DFT-LDA predicts that Sr8BaLaZn2 [I4/mmm] (remark: doubtful: it includes the strain energy of another functional's geometry) has a ΔE_mix vs. P4/mmm Sr4LaZn and P4/mmm Sr4BaZn of 24.70 meV per atom.